Calculated properties

NbP in I41md, Zr substituting for Nb, 1 in 18 / PET-OMAD-S (machine-learned potential) / ΔE$_{sub}$: -0.4 eV
orthorhombic Al$_2$PCl in Pmn2$_1$, #31, 2D sheet, 2L / RPBE+D3 / ionization potential (IP): 6.0 eV
CrSiTe$_3$, neutral Cr vacancy in a sheet, 30-atom simulation cell / PBE (remark: doubtful: the moment doesn't fit the electron count, so bands are partly filled on this k-mesh) / net spin magnetic moment per cell: 13.03 μ_B / maximum site-projected spin moment: 3.151 μ_B
rhombohedral ordered In$_{0.4}$Ga$_{0.4}$Al$_{0.2}$P (11-20) in R3m, #160, film 4.0 angstroms in thickness / r2SCAN / ionization potential (IP): 5.9 eV
TaWMoP3 in P3m1 / r2SCAN / lattice parameter a: 3.259 Å / unit-cell parameter c: 9.703 Å
Ti3VC2N2 in R3m, S substituting for C (next to 3 Ti and 3 V), 12.5% S / PBEsol / lattice parameter a: 3.006 Å / unit-cell parameter c: 29.48 Å / average bond length at the dopant site (6 nearest neighbors): 2.311 Å / per-atom volume change ΔV/V$_0$: 3.071 %
Co7AuIn4 in P2/m / r2SCAN / lattice parameter a: 5.345 Å / b-axis lattice constant: 4.292 Å / unit-cell parameter c: 7.518 Å
HfTiS4 in P2/m, sheet, 2 layers / PBE+D3(BJ) / average distance from each atom to its closest neighbor: 2.448 Å / distance between the outermost atomic planes: 8.596 Å / mean layer spacing: 5.670 Å